Simulation summary

With PBE0-D3(BJ)//ωB97X-D3(BJ), we obtain for the gas-phase dissociative ionization e⁻ + Ti(CF3)(OMe)3 → Ti(OMe)3⁺ + CF3 + 2 e⁻ (remark: not checked against measurements) a thermochemical threshold at 0 K of 9.10 eV.
With B2GP-PLYP-D3(BJ)//ωB97X-D3(BJ), we obtain for the gas-phase dissociative electron attachment e⁻ + WF4Cl2 → WF4Cl⁻ + Cl (remark: not checked against measurements) a thermochemical threshold at 0 K of 0.47 eV.
With ωB97M-V//ωB97X-D3(BJ), we obtain for the gas-phase dissociative electron attachment e⁻ + tBuF → CH3CF(CH2)CH3 + H⁻ (parent molecule: tert-butyl fluoride) (remark: not checked against measurements) a thermochemical threshold at 0 K of 3.62 eV.
Calculations on the gas-phase ion-pair formation e⁻ + PCl2(OEt) → PCl2⁻ + OEt⁺ (rearranged) + e⁻ with B2GP-PLYP-D3(BJ)//ωB97X-D3(BJ) (remark: not checked against measurements) yield a thermochemical threshold at 0 K of 8.49 eV.
With PBE0-D3(BJ)//ωB97X-D3(BJ), we obtain for the reaction IrI(CO)2(g) + e⁻ → Ir(CO)2⁺(g) + I⁻(g) + e⁻ (remark: not checked against measurements; a ground state's spin is unsure) a thermochemical threshold at 0 K of 8.40 eV.
Calculations on the gas-phase ion-pair formation e⁻ + Ru(EtCp)(CO) → Ru(EtCp)⁻ + CO⁺ + e⁻ with r2SCAN-D4//ωB97X-D3(BJ) (remark: not checked against measurements; a ground state's spin is unsure) yield a thermochemical threshold at 0 K of 16.02 eV.
Calculations on the production of OH⁻ plus SiF(OH)2 by dissociative attachment of a free electron to vapor-phase SiF(OH)3 with r2SCAN-D4//ωB97X-D3(BJ) (remark: not checked against measurements) yield a thermochemical threshold at 0 K of 4.01 eV.
With PBE0-D3(BJ)//ωB97X-D3(BJ), we obtain for the gas-phase dissociative ionization e⁻ + HO2 → OH⁺ + O + 2 e⁻ (parent molecule: hydroperoxyl radical) (remark: not checked against measurements) a thermochemical threshold at 0 K of 15.84 eV.
With r2SCAN-D4//ωB97X-D3(BJ), we obtain for dissociative ionization of gaseous BCl2(PH3) by electron impact to give BCl2 + PH3⁺ + 2 e⁻ (remark: not checked against measurements) a thermochemical threshold at 0 K of 10.61 eV.
With ωB97M-V//ωB97X-D3(BJ), we obtain for the gas-phase dissociative electron attachment e⁻ + Si(nPr) → Si + nPr⁻ (remark: not checked against measurements) a thermochemical threshold at 0 K of 2.94 eV.
Calculations on the loss of F⁻ from MoOFCl on gas-phase electron attachment to leave neutral MoOCl with PBE0-D3(BJ)//ωB97X-D3(BJ) (remark: not checked against measurements) yield a thermochemical threshold at 0 K of 2.29 eV.
With PBE0-D3(BJ)//ωB97X-D3(BJ), we obtain for the gas-phase dissociative electron attachment e⁻ + BMe(OtBu) → B(OtBu) + CH3⁻ (remark: not checked against measurements) a thermochemical threshold at 0 K of 2.63 eV.
With PBE0-D3(BJ)//ωB97X-D3(BJ), we obtain for the loss of Cl⁻ from CClI3 on gas-phase electron attachment to leave neutral CI3 (remark: not checked against measurements) a thermochemical threshold at 0 K of -0.81 eV.
Calculations on the gas-phase dissociative electron attachment e⁻ + SnH(OMe)2 → SnH(OMe)⁻ + OCH3 with ωB97M-V//ωB97X-D3(BJ) (remark: not checked against measurements) yield a thermochemical threshold at 0 K of 0.82 eV.
Calculations on the gas-phase DEA reaction NClBr + e⁻ → NCl⁻ + Br with r2SCAN-D4//ωB97X-D3(BJ) (remark: not checked against measurements) yield a thermochemical threshold at 0 K of 0.97 eV.
With B2GP-PLYP-D3(BJ)//ωB97X-D3(BJ), we obtain for the gas-phase dissociative electron attachment e⁻ + Hguan → CH3CHNHC(N(CH3)2)NCH(CH3)2⁻ + CH3 (parent molecule: N,N'-diisopropyl-N'',N''-dimethylguanidine) (remark: not checked against measurements) a thermochemical threshold at 0 K of 3.27 eV.
With ωB97M-V//ωB97X-D3(BJ), we obtain for the gas-phase dissociative electron attachment e⁻ + SiH2(CO) → SiH(CO) + H⁻ (remark: not checked against measurements) a thermochemical threshold at 0 K of 2.20 eV.
With PBE0-D3(BJ)//ωB97X-D3(BJ), we obtain for the gas-phase dissociative electron attachment e⁻ + C3F6 → CF3CFCF + F⁻ (parent molecule: hexafluoropropene) (remark: not checked against measurements) a thermochemical threshold at 0 K of 2.11 eV.
With B2GP-PLYP-D3(BJ)//ωB97X-D3(BJ), we obtain for the gas-phase dissociative ionization e⁻ + Si(OH)(OEt)2 → Si(OEt)2 + OH⁺ + 2 e⁻ (remark: not checked against measurements) a thermochemical threshold at 0 K of 16.30 eV.
Calculations on the gas-phase dissociative ionization e⁻ + TiCl3(SMe) → TiCl2(SMe)⁺ (rearranged) + Cl + 2 e⁻ with r2SCAN-D4//ωB97X-D3(BJ) (remark: not checked against measurements) yield a thermochemical threshold at 0 K of 12.18 eV.
Calculations on the gas-phase dissociative ionization e⁻ + GaFCl2 → GaFCl⁺ + Cl + 2 e⁻ with B2GP-PLYP-D3(BJ)//ωB97X-D3(BJ) (remark: not checked against measurements) yield a thermochemical threshold at 0 K of 12.70 eV.
Calculations on the gas-phase ion-pair formation e⁻ + AlMe(NH3) → Al(NH3)⁺ + CH3⁻ + e⁻ with PBE0-D3(BJ)//ωB97X-D3(BJ) (remark: not checked against measurements) yield a thermochemical threshold at 0 K of 7.97 eV.
Calculations on the gas-phase dissociative electron attachment e⁻ + ZnHI → ZnI⁻ + H with B2GP-PLYP-D3(BJ)//ωB97X-D3(BJ) (remark: not checked against measurements) yield a thermochemical threshold at 0 K of 0.86 eV.
Calculations on the negative-ion formation pathway Zn(SiH3) + e⁻ → SiH3⁻ + Zn in the gas phase with B2GP-PLYP-D3(BJ)//ωB97X-D3(BJ) (remark: not checked against measurements) yield a thermochemical threshold at 0 K of -0.65 eV.
With r2SCAN-D4//ωB97X-D3(BJ), we obtain for the gas-phase dissociative electron attachment e⁻ + SnMe3(NEt2) → SnMe2(NEt2)⁻ + CH3 (remark: not checked against measurements) a thermochemical threshold at 0 K of 0.87 eV.
With ωB97M-V//ωB97X-D3(BJ), we obtain for the reaction HfFCl(g) + e⁻ → HfCl⁺(g) + F⁻(g) + e⁻ (remark: not checked against measurements; spin-contaminated) a thermochemical threshold at 0 K of 10.46 eV.
With PBE0-D3(BJ)//ωB97X-D3(BJ), we obtain for the gas-phase ion-pair formation e⁻ + Si(OMe)3(OEt) → Si(OMe)3⁺ + OEt⁻ + e⁻ (remark: not checked against measurements) a thermochemical threshold at 0 K of 9.71 eV.
Calculations on the gas-phase dissociative ionization e⁻ + Zn(SiMe3)2 → Zn(SiMe3) + SiMe3⁺ + 2 e⁻ with r2SCAN-D4//ωB97X-D3(BJ) (remark: not checked against measurements) yield a thermochemical threshold at 0 K of 8.81 eV.
With ωB97M-V//ωB97X-D3(BJ), we obtain for the reaction GeH3(NiPr2)(g) + e⁻ → GeH3⁻(g) + NiPr2(g) (remark: not checked against measurements) a thermochemical threshold at 0 K of 1.28 eV.
Calculations on the loss of H⁻ from C3H6 on gas-phase electron attachment to leave neutral CH3CCH2 (parent molecule: propene) with PBE0-D3(BJ)//ωB97X-D3(BJ) (remark: not checked against measurements) yield a thermochemical threshold at 0 K of 3.80 eV.
With B2GP-PLYP-D3(BJ)//ωB97X-D3(BJ), we obtain for the reaction VOF(g) + e⁻ → VF⁺(g) + O⁻(g) + e⁻ (remark: not checked against measurements) a thermochemical threshold at 0 K of 12.55 eV.
Calculations on the gas-phase dissociative ionization e⁻ + P(OMe)2 → P(OMe) + OCH3⁺ (rearranged) + 2 e⁻ with r2SCAN-D4//ωB97X-D3(BJ) (remark: not checked against measurements) yield a thermochemical threshold at 0 K of 10.82 eV.